Simulation summary

Compound & System & Theory & Remark & O K-edge absorption cross section at the 1st of 4 peaks [Mb] & X-ray absorption cross-section σ at the 2nd of 4 O K-edge peaks [Mb] & O K-edge XANES peak cross-section (peak 3 of 4) [Mb] & Cross section at the 4th of 4 maxima in the O K-edge XANES [Mb] \\
\hline
low-density a-InGaZnO4 (ρ = 5.53 g/cm³) & O atom (of a hydroxyl; neighbours In at 2.06 Å (which has 5 O), In at 2.10 Å (6 O); H at 0.988 Å; 0.99 Å from the defect) at interstitial H (charge +1; as a hydroxyl; nearest metals In at 2.6 Å, In at 2.6 Å, Ga at 2.8 Å, Zn at 3.1 Å and In at 3.1 Å), convolved with a 1 eV broadening function, energies calibrated on the observed peak of ZnO & r2SCAN with a full core hole & not checked against measurements; a learned potential made the glass; includes a lasting rearrangement of the glass & 1.10 & 1.13 & 0.45 & 0.40 \\